Calculated properties

[B3LYP-D4/C-PCM] the first intermediate in the aqueous cleavage of the Si-O bond of Si(OH)2F-OSiH3 (a cluster model of SiO2) by water (helped by NH4⁺), 3 further explicit waters, etchant at 1 mol/L, associative path; at this point: adduct: Si-O distance (bond to the leaving group) = 1.650 Å
[ωB97X-D3(BJ)] the reactant complex of the gas-phase reaction SiCl3(CH2CH2CH3) + HOSiH2OSiH2OH → SiCl2(CH2CH2CH3)(OSiH2OSiH2OH) + HCl, singlet; path: proton relay through the neighboring OH; second reactant: a molecular model of a pair of neighbouring silanols; surface modeled: silica: Si-O distance (bond that the reaction forms) = 3.57 Å, Si-O Mayer bond order (bond that the reaction forms) = 0.00, H-Cl distance (bond that the reaction forms) = 2.63 Å, H-Cl Mayer bond order (bond that the reaction forms) = 0.04, H-O distance (bond that the reaction forms) = 2.36 Å, H-O Mayer bond order (bond that the reaction forms) = 0.03
[B3LYP-D4/C-PCM] fourth transition state in the aqueous cleavage of the Si-O bond of SiF2-O in the ring SiF2O(SiH2O)2 (a cluster model of strained SiO2) by HF2⁻, 3 further explicit waters, etchant at 1 mol/L, associative path; at this point: Si-O breaks and H transfer: Si-O distance (bond to the leaving group) = 2.414 Å, magnitude of the imaginary frequency = 68 cm-1
[B3LYP-D4/C-PCM] second transition state in the aqueous cleavage of the Si-O bond of Si(OH)2-O in the ring Si(OH)2O(SiH2O)3 (a cluster model of SiO2) by F⁻, 3 further explicit waters, etchant at 1 mol/L, associative path; at this point: Si-O breaks: Si-O distance (bond to the leaving group) = 2.333 Å, magnitude of the imaginary frequency = 190 cm-1
[B3LYP-D4/C-PCM] second transition state (TS2) on the pathway in which HF2⁻ attacks Si(OH)F2-OSiH3 (a cluster representing SiO2) in water and breaks its Si–O bond, 3 further explicit waters, etchant at 1 mol/L, associative path; at this point: Si-F forms and H transfer: Si-O distance (bond to the leaving group) = 1.688 Å, magnitude of the imaginary frequency = 180 cm-1, Si-F distance (forming bond) = 2.272 Å, angle between the forming bond and the bond to the leaving group = 176 degrees
[B3LYP-D4/C-PCM] third transition state in the aqueous cleavage of the Si-O bond of Si(OSiH3)(OH)2-OSiH3 (a cluster model of SiO2) by HF with H3PO4, 3 further explicit waters, etchant at 1 mol/L, its parts already together, associative path; at this point: Si-O breaks: Si-O distance (bond to the leaving group) = 2.232 Å, magnitude of the imaginary frequency = 129 cm-1
[B3LYP-D4/C-PCM] second transition state in the aqueous cleavage of the Si-O bond of Si(NH2)(OH)2-OSiH3 (a cluster model of silicon oxynitride) by OH⁻, 3 further explicit waters, etchant at 1 mol/L, associative path; at this point: Si-O breaks: Si-O distance (bond to the leaving group) = 2.299 Å, magnitude of the imaginary frequency = 180 cm-1
[B3LYP-D4/C-PCM] first transition state in the aqueous cleavage of the Si-O bond of Si(OSiH3)(OH)2-OSiH3 (a cluster model of SiO2) by two HF, 3 further explicit waters, etchant at 1 mol/L, its parts already together, associative path; at this point: Si-F forms and H transfer: Si-O distance (bond to the leaving group) = 1.685 Å, magnitude of the imaginary frequency = 131 cm-1, Si-F distance (forming bond) = 2.122 Å, angle between the forming bond and the bond to the leaving group = 177 degrees
[B3LYP-D4/C-PCM] second reaction intermediate (IM2) in the aqueous-phase Si–O scission of the SiO2 model cluster Si(OH)F2-OSiH3 by HF, 3 further explicit waters, etchant at 1 mol/L, associative path; at this point: adduct: Si-O distance (bond to the leaving group) = 1.912 Å
[B3LYP-D4/C-PCM] the transition state in the aqueous cleavage of the Si-O bond of Si(CH3)2-O in the ring Si(CH3)2O(SiH2O)2 (a cluster model of a low-k organosilicate) by water, 3 further explicit waters, in pure water, direct path with no adduct; at this point: Si-O forms, Si-O breaks and 4 H transfers: Si-O distance (bond to the leaving group) = 2.753 Å, magnitude of the imaginary frequency = 119 cm-1, Si-O distance (forming bond) = 1.804 Å, angle between the forming bond and the bond to the leaving group = 170 degrees
[B3LYP-D4/C-PCM] first transition state in the aqueous cleavage of the Si-O bond of Si(CH3)3-OSiH3 (a cluster model of a low-k organosilicate) by OH⁻ with N(CH3)4⁺, 3 further explicit waters, etchant at 1 mol/L, its parts already together, associative path; at this point: Si-O forms: Si-O distance (bond to the leaving group) = 1.752 Å, magnitude of the imaginary frequency = 122 cm-1, Si-O distance (forming bond) = 2.374 Å, angle between the forming bond and the bond to the leaving group = 176 degrees
[B3LYP-D4/C-PCM] second transition state in the aqueous cleavage of the Si-O bond of Si(OH)3-OAl(OH)3⁻ (a cluster model of a silicate of Al) by H3PO4, 3 further explicit waters, etchant at 1 mol/L, associative path; at this point: H transfer: Si-O distance (bond to the leaving group) = 1.692 Å, magnitude of the imaginary frequency = 664 cm-1